First-principles data

At the transition-state theory on r2SCAN+rVV10 level, the reaction [C2H3O2]* + HfCp(OMe)3 → OMe* + [C2H3O2]Hf(C5H5)(OMe)2* (HfCp(OMe)3 = (cyclopentadienyl)trimethoxohafnium) at a full inhibitor layer of acetic acid (bound by AcOH → C2H3O2* + ½ H2; 7.4 per nm²), less one molecule per cell, on bare W(110) slab (1.48 nm² periodic slab, gas held at 10 Pa) (remark: not checked against measurements; from a constrained structure, not a true saddle; with estimated vibrations) shows a log10 of the frequency factor for reaction of the adsorbed molecule in s⁻¹ at 250 °C of 7.1 and a log k (base 10, k in s⁻¹) for the surface reaction from the adsorbed state at 250 °C of -35.9. According to transition-state theory on r2SCAN+rVV10, the reaction Ru(tmm)(CO)3 → Ru(tmm)(CO)2* + CO (Ru(tmm)(CO)3 = tricarbonyl(trimethylenemethane)ruthenium) at a full inhibitor layer of bis(dimethylamino)dimethylsilane (bound by SiMe2(NMe2)2 + H* → SiC4H12N* + C2H7N; 0.7 per nm²) on methylated amorphous SiO2 (a model of SiOCH), with 2.8 Si-CH3 and 1.4 OH per nm² (1.45 nm² cell, gas at 10 Pa) (remark: not checked against measurements; from a constrained structure, not a true saddle; one patch of a glass that a learned potential made; the constraint may raise the top; the slab may have a lower form; with estimated vibrations) has a log10 of the frequency factor for reaction of the adsorbed molecule in s⁻¹ at 250 °C of 13.1 and a log k (base 10, k in s⁻¹) for the surface reaction from the adsorbed state at 250 °C of -12.9. According to transition-state theory on r2SCAN+rVV10, the reaction O-[C3H9Si]* + Hf(NMe2)4 → O-Hf(NMe2)3* + [C3H9Si]NMe2 (Hf(NMe2)4 = tetrakis(dimethylamido)hafnium) at a full inhibitor layer of (dimethylamino)trimethylsilane (bound by SiMe3(NMe2) + H* → SiC3H9* + C2H7N; 2.0 per nm²), less one molecule per cell, on β-Si3N4(0001) with 6.0 OH and 6.0 NH per nm² (1.50 nm² cell, gas at 10 Pa) (remark: not checked against measurements; an unconfirmed saddle; the slab has a lower form; with estimated vibrations) has a log10 of the frequency factor for reaction of the adsorbed molecule in s⁻¹ at 250 °C of 13.1 and a log k (base 10, k in s⁻¹) for the surface reaction from the adsorbed state at 250 °C of -11.9. According to transition-state theory on r2SCAN+rVV10, the reaction [C4H11O3P]* + Ru(tmm)(CO)3 → [C4H11O3P]Ru(tmm)(CO)2* + CO (Ru(tmm)(CO)3 = tricarbonyl(trimethylenemethane)ruthenium) at a full inhibitor layer of butylphosphonic acid (bound by BuPO3H2 → PC4H10O3* + ½ H2; 5.7 per nm²), less one molecule per cell, on bare Ru(0001) slab (1.57 nm² periodic slab, gas held at 10 Pa) (remark: not checked against measurements; from a constrained structure, not a true saddle; the reference layer relaxed to a lower form; with estimated vibrations) has a log10 of the frequency factor for reaction of the adsorbed molecule in s⁻¹ at 250 °C of 12.5 and a log k (base 10, k in s⁻¹) for the surface reaction from the adsorbed state at 250 °C of -28.2.